Relaxed structures from a DFT study of Ge on Si's site at the Si core of the basal 90° Shockley partial in SiC (P63mc)

They can include metastable forms and reference structures, such as a clean host or a free molecule. Learned potentials proposed many of the starting structures, and made any amorphous part.

The defect in the dipole's cell (C448GeSi447), relaxed in r2SCAN:
896
Lattice="19.5304 -20.1947 -1.4829 17.7455 20.1947 1.5496 0 0 12.3107" pbc="T T T"
C 7.011 -2.979 -0.085
Si 5.333 -2.253 -0.104
C 19.105 -17.97 -0.037
Si 20.903 -17.345 -0.037
C 20.985 -15.451 -0.012
C 15.69 -15.425 -0.016
Si 17.464 -14.802 -0.01
Si 22.777 -14.827 -0.005
C 17.5 -12.908 0.012
C 22.815 -12.921 0.022
Si 15.737 -12.276 0.013
Si 21.042 -12.287 0.02
Si 26.389 -12.314 0.046
C 10.43 -10.412 0.024
C 15.736 -10.396 0.033
C 21.052 -10.391 0.04
Si 13.963 -9.778 0.033
Si 19.272 -9.76 0.041
Si 24.619 -9.748 0.05
C 8.648 -7.949 0.005
Si 10.42 -7.355 0.038
C 31.813 -5.317 0.027
Si 6.935 -4.851 -0.033
Si 28.179 -4.575 0.037
C 33.737 -2.811 -0.009
C 28.168 -2.6 0.002
Si 31.968 -2.149 -0.024
C 26.399 -10.396 0.052
C 13.941 -7.9 0.051
C 19.25 -7.864 0.061
C 24.615 -7.831 0.065
C 29.973 -7.825 0.052
Si 15.696 -7.258 0.061
Si 21.022 -7.232 0.067
Si 26.399 -7.178 0.067
C 10.412 -5.506 0.062
C 15.644 -5.375 0.086
C 20.967 -5.34 0.089
C 26.383 -5.257 0.081
Si 12.139 -4.818 0.085
Si 17.391 -4.728 0.092
Si 22.736 -4.695 0.096
C 12.084 -2.933 0.133
C 17.276 -2.835 0.116
C 22.619 -2.802 0.126
Si 15.481 -2.219 0.126
Si 20.792 -2.188 0.12
Si 26.222 -2.074 0.133
C 20.574 -0.304 0.14
Si 18.768 0.323 0.13
Si 10.32 -2.407 0.156
C 15.254 -0.334 0.153
Si 13.427 0.279 0.199
Si 24.033 0.357 0.197
C 25.837 -0.214 0.302
C 9.897 -0.573 0.453
C 8.309 -0.558 1.1
C 29.625 -0.195 1.304
C 4.437 -2.875 1.447
Si 7.89 -2.391 1.441
Si 2.713 -2.213 1.449
C 2.932 -0.318 1.41
Si 4.759 0.293 1.363
Si 31.414 0.386 1.424
C 4.939 2.184 1.428
Si 6.778 2.768 1.437
Si 18.247 -17.333 1.504
C 23.658 -15.471 1.53
C 18.33 -15.441 1.526
Si 14.835 -14.777 1.527
Si 20.111 -14.812 1.531
C 14.858 -12.894 1.549
Si 7.767 -7.349 1.538
C 7.779 -5.493 1.521
C 31 -2.759 1.529
Si 34.67 -2.185 1.523
Si 29.209 -2.051 1.5
C 34.881 -0.291 1.487
Si 36.685 0.333 1.498
C 31.59 2.275 1.496
Si 33.363 2.882 1.509
Si 28.181 3.018 1.534
C 6.82 4.677 1.494
C 28.179 4.868 1.54
Si 29.95 5.451 1.538
Si 10.429 10.439 1.544
C 15.8 12.31 1.53
C 21.099 12.285 1.533
Si 17.584 12.932 1.527
Si 22.871 12.888 1.534
Si 12.242 12.975 1.528
C 17.645 14.825 1.505
C 22.908 14.765 1.51
Si 14.099 15.485 1.502
Si 19.435 15.452 1.5
C 19.555 17.35 1.468
Si 17.811 17.996 1.468
C 20.152 -12.913 1.554
C 25.488 -12.945 1.577
Si 13.092 -12.271 1.551
Si 18.383 -12.283 1.555
Si 23.713 -12.295 1.567
C 13.088 -10.405 1.568
C 18.388 -10.394 1.575
C 23.725 -10.39 1.584
Si 11.314 -9.804 1.566
Si 16.613 -9.765 1.576
Si 21.942 -9.755 1.583
Si 27.291 -9.747 1.595
C 11.302 -7.943 1.577
C 16.588 -7.875 1.596
C 21.927 -7.851 1.602
C 27.296 -7.819 1.602
Si 13.054 -7.297 1.592
Si 18.351 -7.243 1.603
Si 23.706 -7.21 1.608
Si 29.079 -7.17 1.59
C 13.019 -5.424 1.62
C 18.294 -5.355 1.626
C 23.664 -5.311 1.629
C 29.092 -5.235 1.577
Si 9.542 -4.916 1.602
Si 14.752 -4.752 1.629
Si 20.053 -4.715 1.632
Si 30.925 -4.66 1.563
Si 25.445 -4.646 1.631
C 10.51 2.085 1.649
Si 12.303 2.769 1.648
Si 17.698 2.837 1.641
C 12.236 4.673 1.605
C 17.614 4.726 1.612
C 22.921 4.761 1.61
Si 8.627 5.288 1.561
Si 14.02 5.332 1.604
Si 19.378 5.365 1.608
Si 24.659 5.447 1.601
C 8.636 7.22 1.555
C 13.991 7.24 1.579
C 19.339 7.258 1.583
C 24.64 7.313 1.581
C 29.955 7.321 1.559
Si 12.204 7.865 1.57
Si 17.558 7.88 1.579
Si 22.866 7.899 1.58
Si 28.182 7.926 1.563
C 12.206 9.778 1.551
C 17.55 9.771 1.557
C 22.855 9.77 1.562
Si 15.776 10.408 1.551
Si 21.087 10.399 1.556
Si 26.398 10.383 1.566
C 9.557 -3.086 1.667
C 14.651 -2.859 1.662
C 19.933 -2.822 1.657
C 25.35 -2.746 1.67
Si 12.867 -2.26 1.682
Si 18.124 -2.202 1.657
Si 23.484 -2.161 1.672
C 17.919 -0.316 1.671
C 23.213 -0.286 1.725
Si 16.105 0.309 1.683
Si 21.414 0.336 1.685
C 15.936 2.202 1.651
C 21.238 2.228 1.652
C 26.465 2.37 1.692
Si 22.972 2.874 1.651
C 12.577 -0.377 1.764
Si 10.705 0.186 1.892
Si 26.63 0.528 1.895
Si 7.492 0.207 2.747
Si 28.839 0.542 2.812
C 5.62 -0.359 2.874
C 19.106 -17.97 3.041
Si 20.903 -17.345 3.041
Si 6.934 -4.852 3.044
C 7.011 -2.978 2.993
Si 5.333 -2.253 2.973
C 32.24 -0.263 2.976
Si 2.074 0.321 2.957
Si 34.038 0.349 3.02
C 7.685 2.105 2.967
C 2.242 2.213 2.98
C 34.208 2.239 3.046
C 29.021 2.39 3.048
Si 4.056 2.826 2.975
Si 30.775 2.942 3.046
Si 5.93 5.333 3.034
C 14.976 14.841 3.044
C 20.289 14.808 3.044
Si 22.07 15.423 3.04
Si 16.779 15.465 3.039
C 16.896 17.363 3.013
C 20.985 -15.451 3.066
C 15.691 -15.425 3.062
Si 17.464 -14.801 3.068
Si 22.777 -14.827 3.073
C 17.5 -12.908 3.09
C 22.815 -12.921 3.1
Si 15.737 -12.276 3.091
Si 21.042 -12.287 3.098
Si 26.389 -12.314 3.123
C 10.429 -10.415 3.101
C 15.736 -10.396 3.11
C 21.052 -10.391 3.118
C 26.399 -10.397 3.13
Si 13.963 -9.778 3.11
Si 19.272 -9.76 3.118
Si 24.619 -9.748 3.127
C 8.648 -7.949 3.083
C 13.941 -7.9 3.129
C 19.25 -7.864 3.138
C 24.615 -7.831 3.143
C 29.973 -7.825 3.129
Si 10.42 -7.355 3.115
Si 15.696 -7.258 3.138
Si 21.021 -7.232 3.144
Si 26.399 -7.178 3.144
C 10.412 -5.506 3.139
C 31.813 -5.317 3.104
Si 28.179 -4.576 3.114
C 33.737 -2.812 3.069
C 28.169 -2.602 3.08
Si 31.969 -2.15 3.054
Si 9.544 2.693 3.139
C 9.528 4.627 3.118
C 14.935 4.71 3.149
C 25.545 4.832 3.134
C 30.814 4.816 3.071
Si 11.32 5.297 3.133
Si 16.709 5.354 3.145
Si 22.029 5.382 3.145
Si 27.3 5.467 3.09
C 11.31 7.221 3.111
C 16.671 7.252 3.121
C 21.995 7.268 3.122
C 27.295 7.328 3.099
Si 9.53 7.866 3.095
Si 14.884 7.873 3.115
Si 20.219 7.884 3.119
Si 25.52 7.918 3.114
C 9.537 9.789 3.083
C 14.882 9.773 3.093
C 20.207 9.768 3.098
C 25.512 9.777 3.106
Si 13.105 10.417 3.087
Si 18.438 10.404 3.092
Si 23.737 10.388 3.098
C 13.127 12.329 3.069
C 18.457 12.3 3.069
C 23.739 12.261 3.079
Si 14.92 12.945 3.065
Si 20.234 12.919 3.068
C 15.644 -5.375 3.164
C 20.967 -5.34 3.166
C 26.383 -5.257 3.159
Si 12.139 -4.818 3.163
Si 17.391 -4.728 3.169
Si 22.736 -4.695 3.174
C 12.083 -2.933 3.211
C 17.276 -2.835 3.194
C 22.618 -2.803 3.206
Si 10.32 -2.407 3.234
Si 15.481 -2.219 3.203
Si 20.791 -2.189 3.199
Si 26.223 -2.08 3.214
C 15.254 -0.334 3.231
C 20.573 -0.305 3.219
Si 18.767 0.322 3.209
C 13.244 2.171 3.2
C 18.6 2.215 3.186
C 23.867 2.258 3.19
Si 15.018 2.818 3.184
Si 20.35 2.851 3.183
Si 25.571 2.969 3.189
C 20.274 4.738 3.152
Si 13.427 0.279 3.276
Si 24.045 0.366 3.274
C 25.838 -0.227 3.385
C 9.897 -0.573 3.53
C 8.309 -0.558 4.178
C 29.627 -0.198 4.384
Si 4.759 0.293 4.441
C 4.437 -2.875 4.524
Si 7.89 -2.391 4.519
Si 2.713 -2.213 4.527
C 2.932 -0.318 4.487
Si 31.416 0.385 4.503
C 4.939 2.184 4.506
Si 6.778 2.768 4.515
C 19.555 17.349 4.545
Si 17.811 17.996 4.546
C 18.008 19.892 4.519
Si 18.248 -17.333 4.582
C 23.658 -15.471 4.608
C 18.33 -15.441 4.603
Si 14.834 -14.777 4.604
Si 20.112 -14.812 4.608
C 14.858 -12.894 4.626
C 20.152 -12.913 4.632
Si 13.092 -12.272 4.628
Si 18.384 -12.283 4.633
Si 23.713 -12.295 4.645
C 13.088 -10.405 4.645
Si 11.313 -9.806 4.643
Si 7.767 -7.349 4.615
C 7.779 -5.493 4.598
Si 30.925 -4.66 4.641
C 31 -2.76 4.607
Si 34.67 -2.185 4.601
Si 29.21 -2.053 4.579
C 34.882 -0.291 4.564
Si 36.685 0.333 4.576
C 31.593 2.274 4.576
Si 33.365 2.882 4.588
Si 28.169 3.019 4.603
C 6.82 4.677 4.571
C 28.179 4.868 4.617
Si 8.627 5.288 4.639
Si 29.949 5.451 4.615
C 8.636 7.22 4.633
C 29.954 7.32 4.636
Si 12.204 7.865 4.647
Si 28.18 7.922 4.639
C 12.206 9.778 4.628
C 17.55 9.771 4.635
C 22.856 9.767 4.64
Si 10.429 10.439 4.621
Si 15.776 10.408 4.628
Si 21.088 10.397 4.633
Si 26.398 10.383 4.643
C 15.8 12.31 4.607
C 21.1 12.284 4.611
Si 17.584 12.932 4.604
Si 22.871 12.888 4.612
Si 12.242 12.975 4.606
C 17.644 14.825 4.582
C 22.908 14.764 4.588
Si 14.1 15.485 4.58
Si 19.435 15.452 4.577
C 25.488 -12.945 4.655
C 18.388 -10.394 4.653
C 23.725 -10.39 4.661
Si 16.613 -9.765 4.654
Si 21.942 -9.755 4.661
Si 27.291 -9.747 4.672
C 11.302 -7.944 4.654
C 16.588 -7.875 4.674
C 21.927 -7.852 4.68
C 27.296 -7.819 4.679
Si 13.054 -7.297 4.67
Si 18.351 -7.243 4.681
Si 23.706 -7.211 4.685
Si 29.08 -7.171 4.667
C 13.018 -5.424 4.697
C 18.294 -5.356 4.704
C 23.664 -5.313 4.706
C 29.093 -5.236 4.655
Si 9.542 -4.916 4.679
Si 14.752 -4.752 4.707
Si 20.052 -4.715 4.71
Si 25.444 -4.648 4.71
C 9.557 -3.086 4.744
C 14.651 -2.859 4.74
C 19.932 -2.822 4.734
C 25.349 -2.75 4.748
Si 18.124 -2.202 4.734
Si 23.485 -2.159 4.748
C 17.918 -0.317 4.749
C 10.509 2.085 4.726
C 15.936 2.202 4.729
C 21.247 2.229 4.725
C 26.433 2.388 4.723
Si 12.303 2.769 4.725
Si 17.698 2.837 4.719
Si 22.985 2.876 4.724
C 12.236 4.673 4.682
C 17.613 4.726 4.69
C 22.92 4.761 4.688
Si 14.02 5.332 4.681
Si 19.378 5.366 4.685
Si 24.663 5.432 4.673
C 13.991 7.24 4.657
C 19.338 7.258 4.661
C 24.643 7.302 4.655
Si 17.558 7.88 4.656
Si 22.868 7.895 4.657
Si 12.867 -2.26 4.759
C 12.577 -0.377 4.842
C 23.217 -0.28 4.8
Si 16.105 0.309 4.761
Si 21.416 0.337 4.761
Si 10.705 0.186 4.97
Si 26.624 0.542 4.962
Si 7.492 0.207 5.824
Si 28.836 0.547 5.884
C 5.62 -0.359 5.952
Si 2.074 0.321 6.035
C 7.685 2.105 6.045
C 19.106 -17.97 6.119
Si 20.903 -17.345 6.119
C 20.985 -15.451 6.143
C 15.691 -15.424 6.139
Si 17.464 -14.801 6.145
Si 6.934 -4.852 6.122
C 7.011 -2.978 6.071
C 33.737 -2.812 6.146
Si 5.333 -2.253 6.051
Si 31.969 -2.15 6.132
C 32.241 -0.264 6.055
Si 34.039 0.349 6.098
C 2.242 2.213 6.058
C 34.21 2.239 6.124
C 29.013 2.394 6.119
Si 4.056 2.826 6.053
Si 30.771 2.943 6.121
C 30.814 4.816 6.149
Si 5.93 5.333 6.111
C 13.127 12.329 6.147
C 18.457 12.3 6.147
Si 14.92 12.945 6.143
Si 20.234 12.919 6.145
C 14.976 14.841 6.122
C 20.289 14.808 6.121
Si 22.07 15.423 6.118
Si 16.779 15.465 6.117
C 16.896 17.363 6.091
Si 22.777 -14.827 6.151
C 17.5 -12.908 6.168
C 22.815 -12.922 6.178
Si 15.737 -12.276 6.169
Si 21.042 -12.287 6.176
Si 26.389 -12.314 6.201
C 10.429 -10.414 6.178
C 15.736 -10.396 6.188
C 21.052 -10.392 6.195
C 26.399 -10.397 6.207
Si 13.963 -9.778 6.188
Si 19.272 -9.76 6.196
Si 24.619 -9.748 6.205
C 8.648 -7.949 6.16
C 13.941 -7.9 6.207
C 19.25 -7.864 6.216
C 24.615 -7.832 6.221
C 29.973 -7.825 6.207
Si 10.42 -7.355 6.192
Si 15.696 -7.259 6.216
Si 21.022 -7.232 6.222
Si 26.399 -7.179 6.222
C 10.412 -5.506 6.217
C 15.644 -5.375 6.241
C 20.967 -5.34 6.244
C 26.383 -5.258 6.237
C 31.813 -5.317 6.182
Si 12.139 -4.818 6.24
Si 17.391 -4.728 6.247
Si 28.179 -4.576 6.192
C 28.169 -2.603 6.157
Si 9.544 2.693 6.217
C 9.528 4.627 6.196
C 14.934 4.71 6.227
C 20.274 4.737 6.229
C 25.545 4.832 6.213
Si 11.32 5.297 6.211
Si 16.708 5.354 6.223
Si 22.03 5.382 6.223
Si 27.301 5.466 6.167
C 11.31 7.221 6.188
C 16.67 7.252 6.198
C 21.995 7.268 6.199
C 27.295 7.327 6.177
Si 9.53 7.866 6.173
Si 14.884 7.873 6.192
Si 20.219 7.884 6.196
Si 25.52 7.914 6.189
C 9.537 9.789 6.161
C 14.882 9.773 6.171
C 20.207 9.768 6.176
C 25.511 9.774 6.183
Si 13.105 10.417 6.164
Si 18.438 10.404 6.17
Si 23.738 10.387 6.176
C 23.739 12.26 6.156
Si 22.736 -4.695 6.251
C 12.083 -2.933 6.288
C 17.276 -2.836 6.271
C 22.618 -2.801 6.282
Si 10.32 -2.407 6.312
Si 15.48 -2.219 6.281
Si 20.791 -2.188 6.276
Si 26.224 -2.078 6.288
C 15.254 -0.334 6.309
C 20.574 -0.305 6.295
Si 18.768 0.322 6.286
C 13.244 2.171 6.277
C 18.603 2.215 6.262
C 23.866 2.259 6.269
Si 15.017 2.818 6.262
Si 20.355 2.851 6.258
Si 25.57 2.97 6.253
Si 13.426 0.279 6.354
Si 24.047 0.368 6.352
C 25.842 -0.223 6.458
C 9.897 -0.573 6.608
C 8.309 -0.558 7.255
C 29.623 -0.196 7.458
Si 4.759 0.293 7.519
C 4.437 -2.875 7.602
Si 7.89 -2.391 7.597
Si 2.713 -2.213 7.604
C 2.932 -0.318 7.565
C 34.882 -0.292 7.642
Si 31.414 0.386 7.579
C 4.939 2.184 7.584
C 31.593 2.274 7.65
Si 6.778 2.768 7.593
C 6.82 4.677 7.649
C 19.555 17.349 7.623
Si 17.811 17.996 7.624
C 18.008 19.892 7.597
Si 18.247 -17.333 7.66
C 23.658 -15.471 7.686
C 18.33 -15.441 7.681
Si 14.835 -14.776 7.682
Si 20.111 -14.812 7.686
C 14.858 -12.893 7.704
C 20.152 -12.913 7.71
C 25.488 -12.945 7.732
Si 13.093 -12.271 7.705
Si 18.383 -12.283 7.71
Si 23.713 -12.295 7.722
C 13.088 -10.405 7.722
C 18.388 -10.394 7.73
C 23.725 -10.39 7.739
Si 11.314 -9.804 7.72
Si 16.613 -9.765 7.731
Si 21.942 -9.755 7.739
C 11.302 -7.943 7.731
Si 7.767 -7.349 7.692
Si 13.054 -7.297 7.747
Si 29.079 -7.171 7.745
C 7.779 -5.493 7.676
C 29.093 -5.236 7.732
Si 30.925 -4.66 7.718
C 31 -2.759 7.684
Si 34.67 -2.185 7.679
Si 29.209 -2.051 7.655
Si 36.685 0.333 7.654
Si 33.365 2.882 7.664
Si 28.169 3.02 7.677
C 28.179 4.869 7.695
Si 8.627 5.287 7.716
Si 29.949 5.451 7.693
C 8.636 7.22 7.711
C 13.991 7.24 7.734
C 19.338 7.258 7.738
C 24.643 7.302 7.732
C 29.954 7.32 7.713
Si 12.204 7.865 7.725
Si 17.558 7.88 7.734
Si 22.868 7.895 7.734
Si 28.18 7.922 7.717
C 12.206 9.778 7.706
C 17.55 9.771 7.712
C 22.856 9.767 7.717
Si 10.429 10.439 7.699
Si 15.776 10.408 7.706
Si 21.088 10.397 7.711
Si 26.398 10.383 7.72
C 15.8 12.31 7.685
C 21.1 12.284 7.689
Si 17.584 12.932 7.682
Si 22.871 12.888 7.69
Si 12.242 12.975 7.684
C 17.644 14.825 7.66
C 22.908 14.764 7.666
Si 14.1 15.485 7.657
Si 19.435 15.452 7.655
Si 27.291 -9.747 7.75
C 16.588 -7.875 7.752
C 21.927 -7.852 7.758
C 27.296 -7.819 7.757
Si 18.351 -7.243 7.758
Si 23.706 -7.211 7.763
C 13.019 -5.424 7.775
C 18.294 -5.356 7.781
C 23.664 -5.313 7.783
Si 9.542 -4.916 7.757
Si 14.752 -4.752 7.785
Si 20.052 -4.715 7.787
Si 25.444 -4.648 7.786
C 9.557 -3.086 7.822
C 14.651 -2.859 7.817
C 19.932 -2.822 7.811
C 25.349 -2.75 7.823
Si 12.867 -2.26 7.837
Si 18.124 -2.202 7.812
Si 23.485 -2.159 7.824
C 17.918 -0.317 7.825
Si 16.105 0.309 7.838
Si 21.417 0.337 7.838
C 10.509 2.085 7.804
C 15.936 2.202 7.805
C 21.247 2.229 7.802
C 26.433 2.388 7.786
Si 12.303 2.769 7.803
Si 17.698 2.837 7.795
Si 22.985 2.876 7.801
C 12.236 4.673 7.76
C 17.613 4.726 7.767
C 22.92 4.761 7.766
Si 14.02 5.332 7.759
Si 19.378 5.365 7.762
Si 24.663 5.432 7.75
C 12.577 -0.377 7.92
C 23.217 -0.281 7.876
Si 10.705 0.186 8.047
Si 26.624 0.542 8.039
Si 7.492 0.207 8.902
C 5.62 -0.359 9.029
Si 28.836 0.55 8.96
C 7.011 -2.979 9.148
Si 5.333 -2.253 9.128
C 32.239 -0.263 9.131
Si 2.074 0.321 9.113
C 7.685 2.105 9.122
C 2.242 2.213 9.136
Si 4.056 2.826 9.131
C 19.105 -17.97 9.196
Si 20.903 -17.345 9.196
C 20.985 -15.451 9.221
C 15.691 -15.424 9.217
Si 17.464 -14.801 9.223
Si 22.777 -14.827 9.228
C 17.5 -12.908 9.245
Si 15.737 -12.276 9.246
C 8.648 -7.949 9.238
Si 6.935 -4.851 9.2
C 33.737 -2.811 9.224
C 28.169 -2.603 9.234
Si 31.968 -2.15 9.209
Si 34.038 0.349 9.176
C 34.208 2.239 9.202
C 29.021 2.396 9.189
Si 30.776 2.944 9.195
C 30.815 4.818 9.226
Si 5.93 5.333 9.189
Si 27.301 5.467 9.245
C 9.537 9.789 9.239
C 14.882 9.773 9.248
Si 13.105 10.417 9.242
Si 18.438 10.404 9.247
C 13.127 12.329 9.225
C 18.457 12.3 9.225
C 23.739 12.261 9.234
Si 14.92 12.945 9.22
Si 20.234 12.919 9.223
C 14.976 14.841 9.2
C 20.289 14.808 9.199
Si 22.07 15.423 9.195
Si 16.779 15.465 9.195
C 16.896 17.363 9.168
C 22.815 -12.921 9.255
Si 21.042 -12.287 9.253
Si 26.389 -12.314 9.279
C 10.43 -10.412 9.255
C 15.736 -10.396 9.266
C 21.052 -10.391 9.273
C 26.399 -10.397 9.285
Si 13.963 -9.778 9.266
Si 19.272 -9.76 9.274
Si 24.619 -9.748 9.283
C 13.941 -7.9 9.284
C 19.25 -7.864 9.294
C 24.615 -7.831 9.298
C 29.973 -7.825 9.285
Si 10.42 -7.355 9.27
Si 15.696 -7.258 9.294
Si 21.021 -7.232 9.3
Si 26.399 -7.178 9.3
C 10.412 -5.506 9.294
C 15.644 -5.375 9.319
C 20.967 -5.34 9.322
C 26.383 -5.257 9.314
C 31.813 -5.317 9.26
Si 12.139 -4.818 9.318
Si 17.391 -4.728 9.325
Si 22.736 -4.695 9.328
Si 28.179 -4.576 9.269
C 17.276 -2.835 9.349
C 18.6 2.215 9.337
C 23.866 2.258 9.347
Si 9.544 2.693 9.294
Si 15.018 2.818 9.339
Si 20.35 2.851 9.333
Si 25.571 2.968 9.316
C 9.528 4.627 9.274
C 14.935 4.71 9.304
C 20.274 4.737 9.306
C 25.545 4.832 9.291
Si 11.32 5.297 9.289
Si 16.709 5.354 9.3
Si 22.029 5.381 9.3
C 11.31 7.221 9.266
C 16.671 7.252 9.276
C 21.995 7.268 9.277
C 27.295 7.329 9.255
Si 9.53 7.866 9.25
Si 14.884 7.873 9.27
Si 20.219 7.884 9.274
Si 25.52 7.918 9.265
C 20.207 9.768 9.253
C 25.512 9.777 9.259
Si 23.737 10.388 9.253
C 12.084 -2.933 9.366
C 22.618 -2.803 9.358
Si 10.32 -2.407 9.389
Si 15.481 -2.219 9.359
Si 20.791 -2.189 9.353
Si 26.223 -2.081 9.363
C 15.254 -0.334 9.386
C 20.573 -0.305 9.371
Si 13.427 0.279 9.432
Si 18.767 0.322 9.362
Si 24.046 0.365 9.429
C 13.244 2.171 9.355
C 25.84 -0.23 9.53
C 9.897 -0.573 9.686
C 8.309 -0.558 10.333
C 29.624 -0.194 10.535
C 2.932 -0.318 10.643
Si 4.759 0.293 10.596
Si 18.247 -17.333 10.738
C 4.437 -2.875 10.68
Si 7.89 -2.391 10.674
Si 2.713 -2.213 10.682
Si 29.208 -2.05 10.732
C 34.882 -0.291 10.72
Si 36.685 0.333 10.731
Si 31.414 0.386 10.656
C 4.939 2.184 10.661
C 31.589 2.275 10.729
Si 6.778 2.768 10.67
Si 33.363 2.882 10.743
Si 28.182 3.019 10.747
C 6.82 4.677 10.727
C 17.645 14.825 10.738
C 22.908 14.765 10.743
Si 14.099 15.485 10.735
Si 19.435 15.452 10.732
C 19.555 17.35 10.701
Si 17.811 17.996 10.701
C 18.008 19.892 10.675
C 23.658 -15.471 10.763
C 18.33 -15.441 10.758
Si 14.834 -14.777 10.76
Si 20.111 -14.812 10.764
C 14.858 -12.894 10.782
C 20.152 -12.913 10.788
C 25.488 -12.945 10.81
Si 13.092 -12.271 10.783
Si 18.383 -12.283 10.788
Si 23.713 -12.295 10.8
C 13.088 -10.405 10.8
C 18.388 -10.394 10.808
C 23.725 -10.39 10.817
Si 11.313 -9.804 10.798
Si 16.613 -9.765 10.809
Si 21.942 -9.755 10.817
Si 27.291 -9.747 10.828
C 11.302 -7.943 10.81
C 16.588 -7.875 10.829
C 21.927 -7.851 10.835
C 27.296 -7.819 10.835
Si 7.767 -7.349 10.77
Si 13.054 -7.297 10.825
Si 18.351 -7.243 10.836
Si 23.706 -7.211 10.841
Si 29.079 -7.17 10.823
C 7.779 -5.493 10.753
C 29.092 -5.235 10.81
Si 9.542 -4.916 10.835
Si 30.924 -4.659 10.796
C 30.999 -2.758 10.762
Si 34.67 -2.185 10.756
C 26.464 2.362 10.815
C 12.236 4.673 10.837
C 17.614 4.726 10.845
C 22.921 4.76 10.844
C 28.18 4.869 10.773
Si 8.627 5.287 10.794
Si 14.02 5.332 10.837
Si 19.378 5.365 10.84
Si 24.659 5.447 10.821
Si 29.95 5.452 10.77
C 8.636 7.22 10.788
C 13.991 7.24 10.812
C 19.339 7.258 10.816
C 24.64 7.313 10.805
C 29.955 7.321 10.791
Si 12.204 7.865 10.803
Si 17.558 7.88 10.812
Si 22.866 7.899 10.811
Si 28.182 7.926 10.793
C 12.206 9.778 10.784
C 17.55 9.771 10.79
C 22.855 9.77 10.795
Si 10.429 10.439 10.777
Si 15.776 10.408 10.784
Si 21.087 10.399 10.789
Si 26.398 10.383 10.798
C 15.8 12.31 10.763
C 21.099 12.285 10.766
Si 17.584 12.932 10.76
Si 22.871 12.888 10.767
Si 12.242 12.975 10.761
C 13.019 -5.424 10.853
C 18.294 -5.355 10.859
C 23.664 -5.312 10.861
Si 14.752 -4.752 10.863
Si 20.053 -4.715 10.865
Si 25.445 -4.647 10.865
C 9.557 -3.086 10.899
C 14.651 -2.859 10.895
C 19.933 -2.822 10.889
C 25.35 -2.748 10.902
Si 12.867 -2.26 10.915
Si 18.124 -2.202 10.889
Si 23.484 -2.162 10.901
C 17.919 -0.316 10.903
Si 16.105 0.309 10.916
Si 21.415 0.336 10.914
C 10.51 2.085 10.881
C 15.936 2.202 10.884
C 21.237 2.228 10.875
Si 12.303 2.769 10.881
Si 17.698 2.837 10.873
Si 22.973 2.873 10.873
C 12.577 -0.377 10.997
C 23.214 -0.287 10.951
Si 10.705 0.186 11.125
Si 26.63 0.527 11.108
Si 7.492 0.207 11.98
Si 28.834 0.544 12.041
C 5.62 -0.359 12.107
C 32.239 -0.263 12.209
Si 2.074 0.321 12.19
C 7.685 2.105 12.2
C 2.242 2.213 12.213
Si 4.056 2.826 12.208
C 16.896 17.363 12.246
Si 34.038 0.349 12.253
C 34.208 2.239 12.279
C 29.009 2.393 12.274
Si 30.769 2.943 12.276
C 30.813 4.816 12.304
Si 5.93 5.333 12.267
Si 27.309 5.482 12.323
C 11.31 7.221 12.344
C 27.301 7.338 12.332
Si 9.53 7.866 12.328
Si 14.884 7.873 12.348
Si 25.52 7.916 12.345
C 9.537 9.789 12.316
C 14.882 9.773 12.326
C 20.207 9.768 12.331
C 25.511 9.777 12.338
Si 13.105 10.417 12.32
Si 18.438 10.404 12.325
Si 23.737 10.388 12.331
C 13.127 12.329 12.303
C 18.457 12.3 12.302
C 23.739 12.261 12.312
Si 14.92 12.945 12.298
Si 20.234 12.92 12.301
C 14.976 14.841 12.277
C 20.289 14.808 12.277
Si 22.07 15.423 12.273
Si 16.779 15.466 12.272
C 13.244 2.171 12.433
C 18.601 2.215 12.417
C 23.806 2.232 12.424
Si 9.544 2.693 12.372
Si 15.018 2.818 12.417
Si 20.353 2.851 12.413
Ge 25.573 2.975 12.409
C 9.528 4.627 12.351
C 14.935 4.71 12.382
C 20.275 4.737 12.384
C 25.545 4.903 12.366
Si 11.32 5.297 12.366
Si 16.709 5.353 12.378
Si 22.03 5.383 12.378
C 16.671 7.252 12.354
C 21.996 7.269 12.354
Si 20.219 7.884 12.352
C 18.008 19.892 13.752
